crystal  symmetry  theory  transverse speed of sound in a polycrystal [km/s]  elastic Debye temperature [K]
Ga$_{5}$NP$_{4}$  I$\bar{4}$  PBEsol  3.618  456.4
FeMn$_{2}$Ta$_{3}$  P4/mmm  r2SCAN  2.811  386.4